Simulation summary

At the LDA level, Y3ScTe8 [C2] (remark: doubtful: it includes the strain energy of another functional's geometry) shows an excess enthalpy over a mechanical mixture of Immm ScTe2 and Immm YTe2 of 9.144 meV/atom.